Calculated properties

Pd7Ga [P-6m2] by DFT (PBE) => theoretical density 11.10 g/cc, energy relative to the most stable decomposition products 42 meV per atom, cohesive energy per atom 3.79 eV per atom, density of states at the Fermi level 1.63 per eV per atom
barium praseodymium niobium oxide (Ba₂PrNbO₆) [No. 14] by r2SCANh => theoretical density 6.29 g/cc, energy relative to the most stable decomposition products -21 meV per atom [experiment: Ba2PrNbO6 (Fm-3m): density 6.462 g/cm³]
Ge₂RuI₆ [No. 12] by r2SCAN meta-GGA => theoretical density 5.13 g/cc, energy relative to the most stable decomposition products 50 meV per atom, cohesive energy per atom 2.65 eV per atom
EuB2O3F2 [P63cm] by r2SCAN meta-GGA => theoretical density 5.45 g/cc, energy relative to the most stable decomposition products 35 meV per atom, cohesive energy per atom 6.24 eV per atom
scandium iron rhodium germanide (ScFeRhGe) [No. 216], nonmagnetic calculation by r2SCAN meta-GGA => theoretical density 8.31 g/cc, cohesive energy per atom 4.99 eV per atom, density of states at the Fermi level 0.067 per eV per atom
silver iron oxide (AgFeO₂) [No. 33] by r2SCAN+U => theoretical density 5.84 g/cc, energy relative to the most stable decomposition products 82 meV per atom [experiment: AgFeO2 (delafossite, R-3m): density 6.39 g/cm³ (single crystal, Berman balance in toluene)]
rubidium rhenium gold arsenide (Rb₃Re₃AuAs₃) [No. 176] by r2SCAN+rVV10 => theoretical density 7.30 g/cc, energy relative to the most stable decomposition products 145 meV per atom, cohesive energy per atom 4.19 eV per atom, density of states at the Fermi level 0.32 per eV per atom
barium aluminum zirconium oxide (Ba₂Al₂ZrO₇) [No. 15] by r2SCAN meta-GGA => theoretical density 5.11 g/cc, energy relative to the most stable decomposition products 70 meV per atom, cohesive energy per atom 6.44 eV per atom